With ωB97M-V/SMD//B3LYP-D4 with no outer waters, we obtain for the uncharged aqueous species [Ba(OH)$_2$(H$_2$O)$_5$] (distorted capped trigonal prismatic, singlet) a min. Ba–O(hydroxo) Wiberg bond order (WBO) of 0.04, a highest WBI among the Ba–OH bonds of 0.06, a smallest WBI between Ba and a coordinated water molecule of 0.03 and a WBI_max(Ba–OH₂) of 0.04.